Task: estimate the rev-vdW-DF2 result for an isolated Pd atom on H–Si(111) with one H bonded to every outermost Si atom (remark: the same calculation in r2SCAN+rVV10 missed its lab check on barriers; it lies within the top layers, so is no ordinary adatom).
Answer: activation energy for adatom hopping along the easiest direction 0.383 eV